First-principles data

Formula, System, Functional, Remark, Result
"ZrCl4 adsorbed on Si(100)-(2×1), with one H on each dimer atom", "coverage 0.85 per nm², intact", r²SCAN+rVV10, not checked against measurements, "E_slab+ads − E_slab − E_ads,free -0.47 eV"
"HCl on Si-terminated RhSi(011) in the MnP structure, indexed with b < a < c", -, optB88-vdW//rev-vdW-DF2, the same calculation in rev-vdW-DF2 missed its lab check, chemisorption or physisorption energy (negative if bound) -0.37 eV
CH2F2 adsorbed on a bare NiAl(110) slab, "coverage 1.08 × 10¹⁴ cm⁻², molecular state", r²SCAN+rVV10, this method missed its lab check, "E_slab+ads − E_slab − E_ads,free -0.25 eV"
octafluorocyclobutane adsorbed on α-cristobalite SiO2(101) with 4.9 Si-CH3 per nm², "coverage 0.61 × 10¹⁴ cm⁻², molecular state", RPBE-D3//r²SCAN+rVV10, not checked against measurements, "E_slab+ads − E_slab − E_ads,free -0.22 eV"
TiBr3(ads) on Al3Ti(110) with Al termination, -, optB88-vdW//rev-vdW-DF2, the same calculation in rev-vdW-DF2 missed its lab check; the program warned about an electronic state, "chemisorption or physisorption energy (negative if bound) -2.71 eV; formation energy (reference species: Ti(s), HBr(g), H2(g)) -5.69 eV"
CpH adsorbed on Si-terminated Mo3Si(110), -, rev-vdW-DF2, this method missed its lab check, chemisorption or physisorption energy (negative if bound) -1.32 eV; formation energy w.r.t. CH4(g) + H2(g) 4.68 eV
"Zr(NMe2)4 adsorbed on hydroxylated α-Al2O3(0001), with 15.3 bridging OH per nm²", "coverage 0.73 × 10¹⁴ cm⁻², molecular state", r²SCAN+rVV10, not checked against measurements, "E_slab+ads − E_slab − E_ads,free -1.51 eV"
Hf(NEtMe)4 adsorbed on bare W(110), "coverage 0.67 × 10¹⁴ cm⁻², molecular state", rev-vdW-DF2, the same calculation in r2SCAN+rVV10 missed its lab check, "E_slab+ads − E_slab − E_ads,free -3.39 eV"
H2S on clean Cu(100), "coverage 0.99 × 10¹⁴ cm⁻², molecular state", RPA@PBEsol//r²SCAN+rVV10, this method missed its lab check, "E_slab+ads − E_slab − E_ads,free -0.37 eV"
"H2S adsorbed on amorphous Si2N2O with 1.7 NH2, 3.4 OH and 3.4 NH per nm²", "coverage 0.85 per nm², intact", RPBE-D3//r²SCAN+rVV10, "not checked against measurements; one small patch, and a learned potential made the glass; the surface is metastable, as it has a lower form", "E_slab+ads − E_slab − E_ads,free -0.43 eV"
BuOH adsorbed on bare Mo(110), "coverage 0.89 per nm², intact", r²SCAN+rVV10, this method missed its lab check, "E_slab+ads − E_slab − E_ads,free -1.28 eV"
"HCl adsorbed on hydroxylated wurtzite ZnO(10-10), with 3.0 terminal OH, 3.0 bridging OH and 3.0 H2O per nm²", "coverage 0.75 per nm², intact", HSE06-D3//r²SCAN+rVV10, "not checked against measurements; at best metastable, as a reacted form is lower in r2SCAN+rVV10", "E_slab+ads − E_slab − E_ads,free -0.48 eV"
AlH3(N(CH3)3) adsorbed on Rh(111) precovered with 6.0 Cl per nm², supercell area of 1.01 nm², optB88-vdW//rev-vdW-DF2, the same calculation in rev-vdW-DF2 missed its lab check on clean surfaces; an adsorbed state may be short-lived; it may split as it lands, "chemisorption or physisorption energy (negative if bound) -3.50 eV; change in adsorbate binding energy from the clean surface (positive = weakened, negative = strengthened) 0.33 eV"
MeCpH adsorbed on Al/Sc-terminated Al3Sc(111), MeCpH: 1-methylcyclopentadiene, r²SCAN+rVV10//rev-vdW-DF2, the same calculation in rev-vdW-DF2 missed its lab check, chemisorption or physisorption energy (negative if bound) -1.34 eV; formation energy w.r.t. CH4(g) + H2(g) 5.97 eV
SiH2Cl2 on the hydroxylated (001) facet of anatase-phase TiO2 carrying 4.7 terminal OH groups per nm², "coverage 0.78 × 10¹⁴ cm⁻², molecular state", RPA@PBEsol//r²SCAN+rVV10, "not checked against measurements; partly dissociated, with a bond stretched by over 18%; the real surface's reconstruction is left out", "E_slab+ads − E_slab − E_ads,free -0.62 eV"
Al(N(CH3)2)2Cl adsorbate on the (110) face of IrAl terminated by aluminum and iridium, -, RPBE//rev-vdW-DF2, the same calculation in rev-vdW-DF2 missed its lab check, "chemisorption or physisorption energy (negative if bound) -1.32 eV; formation energy (reference states: Al(s), CH4(g), NH3(g), HCl(g), H2(g)) 1.87 eV"